Calculated properties

Q: What does r2SCAN+rVV10 give for a surface Si atom (bonded to 3 N, and to Cl of the adsorbate; 0.3 Å below the adsorbate-free surface's top heavy atom; one of 3 alike) beside the adsorbed product of the step HfCl4 → HfCl3* + Cl* on bare β-Si3N4 (0001) surface (surface coverage 0.67 nm⁻²) (remark: the surface is metastable, as it has a lower form; the product may have lower forms)?
A: The shortest Si–N bond is 1.70 Å, the d_max(Si–N) is 1.72 Å and the interatomic distance of the Si-Cl bond (substrate to adsorbate) is 2.16 Å.